First-principles data

Compound, Space group, Method, Remark, NiAl–CoAl mixing energy (Pm-3m endmembers as reference) [meV atom⁻¹]
CoNi3Al4, Im-3m, LDA, doubtful: it includes the strain energy of another functional's geometry, 15.80